Formula, Space group, System, Functional, Result
TaHf3N, Pm-3m, -, r2SCAN+SOC, formation energy -0.76 eV/atom
GaAlZn2La2, Cm, -, N12, formation energy -0.53 eV/atom
Cu2CaSiSe4, I-42m, in the unit cell of CaCu2SiS4, SevenNet-0 (machine-learned potential), lowest optical-branch frequency at the BZ center (negative for an imaginary mode) -50.83 cm-1
Pb2Y5O12, C2/m, -, PBEsol, bulk modulus B_0 139 GPa